Simulation summary

A Cl atom (in Cl3Si; bonded to Si; one of 2 alike) of the adsorbed product of the step SiCl3* → SiCl2* + Cl* (earlier: Si2Cl6 dissociates at its bond to SiCl3; SiCl3 = trichlorosilyl) on bare (10-10) facet of hexagonal wurtzite ZnO (θ = 0.75 nm⁻²) was studied in PBEsol ΔSCF on r2SCAN+rVV10 geometries (remark: its lab check passed, but had no case like this; the product may have lower forms), where its core-level Cl 2p3/2 binding energy (from the vacuum level of the adsorbate-free surface, calibrated to one measured line) equals 204.34 eV.

A Cl atom (in ClMoO2; bonded to Mo) of the adsorbed product of the step S-H* + MoO2Cl2 → S-MoO2Cl* + HCl on SH/H-terminated Ge(100)-(2×1) (one of each per dimer, all SH on the same side of the dimer row) (θ = 0.78 nm⁻²) was studied in HSE06 ΔSCF on r2SCAN+rVV10 geometries (remark: its lab check passed, but had no case like this; the product may have lower forms; less sure, as electrons probably drifted into a level that the hole pulls down), where its core-level Cl 2p3/2 binding energy (from the vacuum level of the adsorbate-free surface, calibrated to one measured line) equals 204.26 eV.

A Cl atom (bonded to Al, and to Ga of the surface; one of 2 alike) of intact adsorbed AlCl3 on bare GaN(10-10) (coverage 1.01 per nm²) was studied in r2SCAN ΔSCF on r2SCAN+rVV10 geometries (remark: its lab check passed, but had no case like this; at best metastable, as a reacted form is lower), where its core-level Cl 2p3/2 binding energy (from the vacuum level of the adsorbate-free surface, calibrated to one measured line) equals 204.03 eV.

A Cl atom (bonded to Ta, and to Si of the surface) of intact adsorbed TaCl5 on uncovered (100) face of Si0.5Ge0.5, reconstructed into asymmetric dimers with primitive (2×2) periodicity (θ = 0.82 nm⁻²) was studied in PBEsol ΔSCF on r2SCAN+rVV10 geometries (remark: its lab check passed, but had no case like this; one random arrangement of the alloy; partly dissociated, with a bond stretched by over 18%), where its core-level Cl 2p3/2 binding energy (from the vacuum level of the adsorbate-free surface, calibrated to one measured line) equals 204.18 eV.

Within PBEsol ΔSCF on r2SCAN+rVV10 geometries, a Cl atom (in Cl4W; bonded to W, and to Ni of the surface; Cl-W 2.35 Å, Cl-surface Ni 2.43 Å) of reacted WCl5 (split into Cl4W (on Ni and Si) and Cl (on Si)) on NiSi(010) (clean surface, Pnma indexing, b = shortest axis) (θ = 0.89 nm⁻²) (remark: its lab check passed, but had no case like this; the thin slab distorts; the surface is metastable, as it has a lower form; other products may be lower) is found to have a core-level Cl 2p3/2 binding energy (from the Fermi level, calibrated to one measured line) of 198.68 eV.

A Cl atom (in Cl2OV; bonded to V; one of 2 alike) of the adsorbed product of the step Si-H* + VOCl3 → Si-VOCl2* + HCl on Si(100)-(2×1), with one H on each dimer atom (coverage 0.85 per nm²) was studied in r2SCAN ΔSCF on r2SCAN+rVV10 geometries (remark: its lab check passed, but had no case like this; the product may have lower forms; less sure, as electrons probably drifted into a level that the hole pulls down), where its core-level Cl 2p3/2 binding energy (from the vacuum level of the adsorbate-free surface, calibrated to one measured line) equals 203.66 eV.

Within RPBE ΔSCF on r2SCAN+rVV10 geometries, a Cl atom (bonded to Mo) of intact adsorbed MoOCl4 on bare cubic TaN(100), distorted (coverage 0.65 per nm²) (remark: its lab check passed, but had no case like this; the thin slab distorts; the surface is metastable, as it has a lower form; partly dissociated, with a bond stretched by over 18%; the slab is probably too thin, so it may be 0.4 eV off; at best metastable, as a reacted form is lower) is found to have a core-level Cl 2p3/2 binding energy (from the Fermi level, calibrated to one measured line) of 197.22 eV.

A Cl atom (bonded to Si; Cl-Si 2.04 Å; one of 2 alike) of intact adsorbed Si2Cl6 on ZrO2(-111) (monoclinic, clean surface) (θ = 0.75 nm⁻²) was studied in PBEsol ΔSCF on r2SCAN+rVV10 geometries (remark: its lab check passed, but had no case like this; at best metastable, as a reacted form is lower), where its core-level Cl 2p3/2 binding energy (from the vacuum level of the adsorbate-free surface, calibrated to one measured line) equals 204.77 eV.

A Cl atom (bonded to 4 Cu of the surface) of the adsorbed product of the step WCl5 → WCl4* + Cl* on clean Cu(100) surface (θ = 0.99 nm⁻²) was studied in PBEsol ΔSCF on r2SCAN+rVV10 geometries (remark: its lab check passed, but had no case like this; may be in another magnetic state; the product may have lower forms), where its core-level Cl 2p3/2 binding energy (from the Fermi level, calibrated to one measured line) equals 198.63 eV.

Within RPBE ΔSCF on r2SCAN+rVV10 geometries, a Cl atom (bonded to 2 Ir of the surface) of the adsorbed product of the step MoCl4* → MoCl3* + Cl* (earlier: MoCl5 dissociates at its bond to Cl) on clean Ir(111) surface (θ = 0.98 nm⁻²) (remark: its lab check passed, but had no case like this; the product may have lower forms) is found to have a core-level Cl 2p3/2 binding energy (from the Fermi level, calibrated to one measured line) of 198.18 eV.

A Cl atom (bonded to Al; one of 3 alike) of intact adsorbed AlCl3 on β-Si3N4(0001) with 6.0 F and 6.0 NH per nm² (coverage 0.67 per nm²) was studied in r2SCAN ΔSCF on r2SCAN+rVV10 geometries (remark: its lab check passed, but had no case like this), where its core-level Cl 2p3/2 binding energy (from the vacuum level of the adsorbate-free surface, calibrated to one measured line) equals 204.62 eV.

Within r2SCAN ΔSCF on r2SCAN+rVV10 geometries, a Cl atom (bonded to Si; one of 5 alike) of intact adsorbed Si2Cl6 on bare TiO2 anatase (101) surface (θ = 0.86 nm⁻²) (remark: its lab check passed, but had no case like this; at best metastable, as a reacted form is lower) is found to have a core-level Cl 2p3/2 binding energy (from the vacuum level of the adsorbate-free surface, calibrated to one measured line) of 205.87 eV.

Within r2SCAN ΔSCF on r2SCAN+rVV10 geometries, a Cl atom (bonded to W, and to 3 Mo of the surface) of intact adsorbed WCl5 on Mo(110)-(2×1) with 0.5 ML of O in threefold hollow sites (θ = 0.89 nm⁻²) (remark: its lab check passed, but had no case like this; partly dissociated, with a bond stretched by over 18%; at best metastable, as a reacted form is lower) is found to have a core-level Cl 2p3/2 binding energy (from the Fermi level, calibrated to one measured line) of 199.11 eV.

Within PBEsol ΔSCF on r2SCAN+rVV10 geometries, a Cl atom (bonded to Ga) of intact adsorbed GaCl3 on hydroxylated monoclinic HfO2(-111), with 2.3 terminal OH and 2.3 bridging OH per nm² (coverage 0.76 per nm²) (remark: its lab check passed, but had no case like this) is found to have a core-level Cl 2p3/2 binding energy (from the vacuum level of the adsorbate-free surface, calibrated to one measured line) of 204.01 eV.

A Cl atom (in Cl4Mo; bonded to Mo, and to Au of the surface; one of 2 alike) of the adsorbed product of the step MoCl5 → MoCl4* + Cl* on bare Au(111) (coverage 0.86 per nm²) was studied in PBEsol ΔSCF on r2SCAN+rVV10 geometries (remark: its lab check passed, but had no case like this; the real surface's full reconstruction is left out; the product may have lower forms), where its core-level Cl 2p3/2 binding energy (from the Fermi level, calibrated to one measured line) equals 197.72 eV.

Within r2SCAN ΔSCF on r2SCAN+rVV10 geometries, a Cl atom (in Cl3Hf; bonded to Hf, and to Ga of the surface) of reacted HfCl4 (split into Cl3Hf (on F and Ga) and Cl (on Ga)) on fluorinated β-Ga2O3(010) bearing 2.9 terminal and 8.7 bridging F per square nanometre (θ = 0.73 nm⁻²) (remark: its lab check passed, but had no case like this; the surface is metastable, as it has a lower form; other products may be lower) is found to have a core-level Cl 2p3/2 binding energy (from the vacuum level of the adsorbate-free surface, calibrated to one measured line) of 205.80 eV.